Simulation summary

[r²SCAN] aluminum nitride, Ga–Hf defect pair (GaAl–HfAl), in the q = -1 charge state: Bader charge of N (one atom 2.0 Å from the defect's centre) = -2.20 e, Bader charge of N (one atom 2.2 Å from the defect's centre) = -2.27 e, Bader charge of N (mean over 2 atoms 2.6 Å from the defect's centre) = -2.24 e, Bader charge of Al (mean over 2 atoms 2.7 Å from the defect's centre) = 2.41 e, Bader charge of Al (mean over 2 atoms 2.9 Å from the defect's centre) = 2.41 e, Bader charge of N (mean over 2 atoms 3.0 Å from the defect's centre) = -2.24 e
[r2SCAN on r2SCAN+rVV10 geometries] bare (-111) surface of monoclinic HfO₂, N atom (bonded to 3 C, and to Hf of the surface) of intact adsorbed NMe3, adsorbed at a surface density of 0.76 × 10¹⁴ per cm²: Bader charge of N (ground state) = -1.14 e, Bader charge of N (with the core hole, counting its charge) = -1.15 e, adsorbate's gain of Bader electrons with the core hole (which overstates the charge transfer) = 0.17
[r²SCAN] gallium nitride, In–Sn defect pair (InGa–SnGa), charge +1, atom: N with 2 Ga at 1.94 to 1.95 Å, 1 Sn at 2.04 Å and 1 In at 2.13 Å, 2.0 Å from the defect: Bader charge of N (ground state) = -1.59 e, change in the Bader charge of N (from the perfect crystal) = 0.02 e
[r2SCAN on r2SCAN+rVV10 geometries] bare (-111) surface of monoclinic ZrO₂, N atom (bonded to 2 C and Ti, and to Zr of the surface; one of 2 alike) of intact adsorbed Ti(NMe2)4, adsorbed at a surface density of 0.75 × 10¹⁴ per cm²: Bader charge of N (ground state) = -1.28 e, Bader charge of N (with the core hole, counting its charge) = -1.22 e, adsorbate's gain of Bader electrons with the core hole (which overstates the charge transfer) = 0.22, range of the initial-state N 1s shifts over the like atoms (highest less lowest) = 0.22 eV